According to GGA-PBEsol, PdSn [Pnma, No. 62] has a density of states within about 0.2 eV of the Fermi level of 0.233 states/eV per atom.
Experimentally, Fe5Si3 (P63/mcm) has an ordered moment of 1.55 μB (Mn5Si3 type, for Fe, other of two inequivalent Fe sites). According to PW91, eta-Fe₅Si₃ has a density of states within about 0.4 eV of the Fermi level of 0.845 states/eV per atom, a spin polarisation near the Fermi level of -34.19 % and a largest spin moment on one atom of 1.683 μB.
At the vdW-DF2 level, a 2D slab of PbSnO₂ [I4̄m2, No. 119] (1 ML) shows an ionization energy of 4.6 eV.
At the GGA-PBE level, Al₃Sn [I4/mmm, No. 139] shows a density of states within about 0.2 eV of the Fermi level of 0.422 states/eV per atom and a mean Fermi velocity of 13.29 10⁵ m/s.
According to GGA-PBEsol, NaNiSe₂ [C2/c, No. 15] has a density of states within about 0.2 eV of the Fermi level of 0.667 states/eV per atom.
According to GGA-PBE, ordered NiGe₀.₅Si₀.₅(010) surface [Pmn2₁, No. 31] (5.3 Å thick film) has a surface energy of 1.6 J/m2.
At the PET-OMat-S (machine-learned potential) level, In₂GaAl₂As₅ [R3m, No. 160] (remark: without LO-TO splitting) shows a top optical phonon of 354 cm-1.
At the MACE-MPA-0 (machine-learned potential) level, FeNiB₂(010) surface [Pmc2₁, No. 26] (7.8 Å thick film) shows a surface energy of 2.3 J/m2.